Computed values

## PdIn2 (Fm-3m, no. 225), (110) facet
DFT-r2SCAN results
E_vac − E_F: 4.34 eV

## Zr2PtAl3 (P63/mmc, no. 194)
DFT-r2SCAN results
formation enthalpy: -0.90 eV/atom

## HfTiC2 (R-3m), elements: metals
DFT-r2SCAN results
ΔE for the lowest-energy site swap of two unlike atoms: 0.11 eV

## CuGaSiSe4 (I-4)
DFT-HSE06 results
calculated minimum vertical gap between the valence and conduction bands: 2.63 eV
calculated fundamental gap including spin–orbit effects: 2.53 eV

## MoTeSe (P-3m1)
r2SCAN+D4 results
Debye sound velocity: 2.06 km s⁻¹
maximum sound velocity over all directions: 4.59 km s⁻¹
speed of the slowest acoustic mode in its slowest direction: 1.41 km s⁻¹
polycrystalline acoustic impedance: 24.2 MRayl
minimum lattice thermal conductivity at room temperature (Cahill model): 0.49 W m-1 K-1

## InAlS2 (P3m1, no. 156), gap: HSE06, wavelength: 589, thickness: 500
HSE06 (with r2SCAN's spin-orbit coupling added) results
calculated fundamental gap including spin–orbit effects: 1.36 eV
calculated difference between the minimum direct and fundamental band gaps including spin–orbit coupling: 0.26 eV

## CaBr4 (P-1, no. 2)
DD-r2SCANH with spin-orbit coupling results
calculated bandgap: 3.66 eV

## WS2 (tungsten disulfide) (P63/mmc, no. 194)
a model fitted to full electron-phonon transport (PBEsol, on bands fitted to HSE06's, with spin-orbit coupling) results
optimized power factor S²σ for electron doping (directional mean, model calibrated on full matrix elements): 53 μW/(cm K²)

## La2Te (I4/mmm, no. 139)
the bands' velocities (r2SCAN, with PBEsol's spin-orbit correction) results
r2SCAN plasma energy including any spin-orbit correction: 3.40 eV

## Al5C3N (P63/mmc, no. 194)
Boltzmann equation in the hybrid HSE06 results
wave-like tunneling fraction of κ_L at room temperature from the Boltzmann transport equation with HSE06: 3.77 %
max/min LTC anisotropy at room temperature (DFT-HSE06 + BTE): 1.11
κ_L along the lowest-κ direction at room temperature (HSE06, BTE): 16.31 W m-1 K-1
mean relative phonon linewidth at room temperature (BTE, HSE06): 1.96 %
HSE06-BTE ⟨κ_l⟩ at room temperature: 17.49 W m-1 K-1
HSE06 mean lattice thermal conductivity κ_lat at room temperature including boundary scattering in 50 nm grains: 9.8 W m-1 K-1

## NiCr2Te4 (Fd-3m, no. 227)
DFT-r2SCAN results
spectral bandwidth of optical hyperbolicity: 0.00 eV
chroma C*: 10
lightness in CIE L*a*b* colour space: 65
a* (+ red, − green): 0.00
b* value: -10
minimum principal-axis plasma energy ħω_p,min: 2.75 eV

## ilmenite-type CuVO3 (R-3, no. 148)
r2SCAN+U+rVV10 results
formation enthalpy: -1.80 eV/atom

## CaZn2F6 (P-31m, no. 162)
DFT-r2SCAN results
maximum directional lattice thermal conductivity at room temperature from the Boltzmann transport equation with r2SCAN: 5.65 W m-1 K-1

## Cr2AlB2 MAB phase
DFT-r2SCAN results
largest atomic magnetic moment: 0.75 μ_B
spontaneous magnetization: 0.00 T
unsigned degree of spin polarisation at E_F: 0.00 %
lowest energy among non-FM spin configurations, referenced to FM: -5 meV per magnetic atom

## Ho5S7 (C2/m, no. 12)
DFT-r2SCAN results
twice the first moment of the Eliashberg function α²F(ω) in r2SCAN: 106 meV²
ω_ln: 15.0 meV

## CdTeO4 (cadmium tellurate) (Pbcn, no. 60)
DFT-r2SCAN results
lattice thermal conductivity κ_a at room temperature from r2SCAN BTE calculations: 4.19 W m-1 K-1
lattice thermal conductivity along the b axis at room temperature (BTE, r2SCAN): 3.74 W m-1 K-1
lattice thermal conductivity along [001] at room temperature obtained by solving the BTE with r2SCAN force constants: 6.39 W m-1 K-1
phonon mean free path at 50% cumulative lattice thermal conductivity at room temperature (BTE, r2SCAN): 40.4 nm
mean κ_lat at room temperature with no phonon–isotope scattering (r2SCAN phonon BTE): 4.84 W m-1 K-1
four-phonon (4ph) share of scattering among the phonons responsible for heat transport at room temperature from the Peierls–Boltzmann equation in r2SCAN: 6.0 %